* the reaction CO2* → CO* + O* on Rh(111): RPBE//rev-vdW-DF2 (remark: not checked against measurements) ΔE of reaction with adsorbates at infinite separation -0.38 eV
* the reaction AlCl2* → AlCl* + Cl* on Cu(111): r2SCAN+rVV10//rev-vdW-DF2 (remark: this method puts whole depositions too far uphill) ΔE of reaction with adsorbates at infinite separation 0.07 eV
* reaction MoH2(Cp)* → MoH2* + (Cp)* on Si-terminated hexagonal MoSi2(10-11): RPBE//rev-vdW-DF2 (remark: this method puts whole depositions too far uphill; the surface itself rearranges; an adsorbed atom has sunk below the surface) ΔE of reaction with adsorbates at infinite separation 2.27 eV
* the reaction cyclo[C(CH2CH3)CH2CH2CH2CH2]* → cyclo[C(CH2CH3)CH2CH2CH2CH]* + H* on Si-terminated IrSi(011) (axes b < a < c): r2SCAN+rVV10//rev-vdW-DF2 (remark: not checked against measurements) ΔE of reaction with adsorbates at infinite separation 0.23 eV
* Si(100) (2×1) reconstructed surface with every dimer atom capped by one Cl, reaction Cl* + Si2H6 → SiH3* + SiH3Cl, 1.18 nm² cell: r2SCAN+rVV10 (remark: not checked against measurements; the gaseous product is hardly bound there) E(adsorbed products) − E(separated reactants) -0.19 eV
* SiO₂ (amorphous, Si-CH₃ surface density 4.1/nm²), reaction SiMe3(NMe2) → SiMe3* + NMe2* (opening one of the surface's Si-O bonds; SiMe3(NMe2) = (dimethylamino)trimethylsilane), 1.45 nm² cell: r2SCAN+rVV10 (remark: not checked against measurements; may include the release of crowding strain; one patch of a glass that a learned potential made; the slab may have a lower form) E(adsorbed products) − E(separated reactants) 0.86 eV
* the reaction CoCl2* + SiH3* → CoCl* + SiH3Cl* on Co/Si-terminated CoSi(100): rev-vdW-DF2 (remark: this method puts whole depositions too far uphill) ΔE of reaction with adsorbates at infinite separation 0.53 eV
* CO₂* → CO* + O* on Mo(110) precovered with 6.2 O/nm², 1.12 nm² cell: optB88-vdW//rev-vdW-DF2 (remark: not checked against measurements) ΔE of reaction with adsorbates at infinite separation -1.55 eV
* surface reaction PtF₄* → PtF₃* + F* on the Si-terminated PtSi(011) surface (axes b < a < c): rev-vdW-DF2 (remark: this method puts whole depositions too far uphill) ΔE of reaction with adsorbates at infinite separation -1.56 eV
* the reaction CH2C* → CHC* + H* on Si-terminated ZrSi2(021) (axes c < a < b): optB88-vdW//rev-vdW-DF2 (remark: not checked against measurements) ΔE of reaction with adsorbates at infinite separation 0.00 eV
* reaction Ir(CH2CHCHCH2)(Cp)* → Ir(CH2CHCHCH2)* + (Cp)* on Ir(211): rev-vdW-DF2 (remark: this method puts whole depositions too far uphill) ΔE of reaction with adsorbates at infinite separation -1.84 eV
* decomposition of adsorbed Al(C₂H₅)₂Cl to adsorbed Al(C₂H₅)Cl and adsorbed C₂H₅ on Al/Co-terminated CoAl(110): RPBE//rev-vdW-DF2 (remark: this method puts whole depositions too far uphill) ΔE of reaction with adsorbates at infinite separation -0.52 eV
* the reaction Ti(N(CH3)2)Cp(NH)* → TiCp(NH)* + N(CH3)2* on N/Ti-terminated TiN(100): RPBE//rev-vdW-DF2 (remark: this method puts whole depositions too far uphill) ΔE of reaction with adsorbates at infinite separation 0.80 eV
* RuF₅(ad) + SiCl₃(ad) → RuF₄(ad) + SiCl₃F(ad) on RuSi(110) (CsCl prototype, Ru/Si termination): optB88-vdW//rev-vdW-DF2 (remark: this method puts whole depositions too far uphill) ΔE of reaction with adsorbates at infinite separation -0.10 eV
* reaction Ni(CH3NC(CH2)NCH3)(Me-amd)* → Ni(Me-amd)* + CH3NC(CH2)NCH3* on Si-terminated NiSi2(111), Me-amd: N,N'-dimethylacetamidinate: rev-vdW-DF2 (remark: this method puts whole depositions too far uphill) ΔE of reaction with adsorbates at infinite separation -1.02 eV
* CH₃C(C)CC(CH)CH₃(a) → CH₃C(C)CH(a) + CH₃CC(a) on the ruthenium (101̄1) surface: r2SCAN+rVV10//rev-vdW-DF2 (remark: not checked against measurements) ΔE of reaction with adsorbates at infinite separation -0.58 eV
* a-Si₃N₄ with 4.3 NH₂/nm² and 4.3 NH/nm², reaction NH2* + MeSH → SMe* + NH3 (MeSH = methanethiol), 1.16 nm² cell: ωB97M-V//r2SCAN+rVV10 (remark: not checked against measurements; its edge-sharing tetrahedra may be unusually reactive; one patch of a glass that a learned potential made; the slab has a lower form) E(adsorbed products) − E(separated reactants) -0.60 eV, reaction energy from the separated reactants to the separated products -0.03 eV, energy required to desorb the gaseous product 0.57 eV
* CHC(CH)OH(a) → CHCOH(a) + CH(a) on the nickel (111) surface: optB88-vdW//rev-vdW-DF2 (remark: not checked against measurements) ΔE of reaction with adsorbates at infinite separation -0.14 eV
* clean Si(001)-2x1, reaction NH3(g) → NH2* + H* (dissociative adsorption) at the two atoms of one dimer (bare Ge and bare Ge), 2.36 nm² cell: HSE06-D3(BJ)//r2SCAN+rVV10 (remark: not checked against measurements) reaction energy ΔE, separated reactants → product -1.00 eV
* the reaction HCl* + O* → OH* + Cl* on Al/Rh-terminated RhAl(110): RPBE//rev-vdW-DF2 (remark: not checked against measurements) ΔE of reaction with adsorbates at infinite separation -0.86 eV
* bare W(110), reaction HfCpCl3 → Hf(C5H5)Cl2* + Cl* (HfCpCl3 = trichloro(cyclopentadienyl)hafnium) at a full inhibitor layer of aniline (bound by aniline → C6H6N* + ½ H2; 2.0 per nm²), less one molecule per cell,, 1.48 nm² cell: optB88-vdW//r2SCAN+rVV10 (remark: not checked against measurements) E(adsorbed products) − E(separated reactants) -2.49 eV
* breakdown of CHC already adsorbed on Si-terminated Mo₃Si(110) into CH* and adsorbed C: RPBE//rev-vdW-DF2 (remark: not checked against measurements) ΔE of reaction with adsorbates at infinite separation 0.84 eV
* a-Al₂O₃ with a surface OH coverage of 7.2 per nm², reaction O-H* + MoCl5 → O-MoCl4* + HCl at a full inhibitor layer of butyl(dimethylamino)dimethylsilane (bound by SiMe2(nBu)(NMe2) + H* → SiC6H15* + C2H7N; 2.7 per nm²), less one molecule per cell,, 1.11 nm² cell: HSE06-D3(BJ)//r2SCAN+rVV10 (remark: not checked against measurements; one patch of a glass that a learned potential made; the reference layer relaxed to a lower form; the separated products may be too high; the slab has a lower form) reaction energy from the separated reactants to the separated products -0.92 eV
* cleavage of adsorbed SiFI₂ into adsorbed SiFI and one I adatom on the Si-terminated (021) face of TiSi₂ in the C49 structure (lattice constants ordered a < c < b): rev-vdW-DF2 (remark: not checked against measurements) ΔE of reaction with adsorbates at infinite separation -0.90 eV